r2SCAN+rVV10 run on α-cristobalite SiO₂(101) surface with a single-silanol density of 4.9 nm⁻², reaction O-WCl4* + H2 → O-WHCl3* + HCl (co-reactant's ligand exchange; following O-H* + WCl5 → O-WCl4* + HCl; the grafted W is bonded to one O and one OH of the surface), 1.63 nm² cell finished: net charge of the reacting W atom from Bader analysis of the transition state = 2.34 e, net charge of the reacting Cl atom from Bader analysis of the transition state = -0.42 e
r2SCAN+rVV10 run on pristine Ta(110) surface, reaction WCl4* → WCl3* + Cl* (further dissociation; following WCl5 → WCl4* + Cl*; the grafted W is bonded to four Ta of the surface), 1.23 nm² cell (remark: the starting surface has a lower form) finished: net charge of the reacting W atom from Bader analysis of the transition state = 0.32 e, net charge of the reacting Cl atom from Bader analysis of the transition state = -0.71 e